ruthenium (P63/mmc, #194), ordered alloy formed by replacing 1 out of every 16 Ru atoms with Sb, electrically neutral P-6m2 cell of Ru15Sb, tensile test along [0001], fully relaxed apart from the imposed strain by r2SCAN (remark: run without spin, though a magnetic state lies lower at the highest stress) -> interatomic distance for the most elongated Ru–Ru neighbor pair under 10% tensile strain 2.987 Å, interatomic distance for the most elongated Ru–Ru neighbor pair under 10.9% tensile strain 3.019 Å, interatomic distance for the most elongated Ru–Ru neighbor pair under 12.5% tensile strain 3.081 Å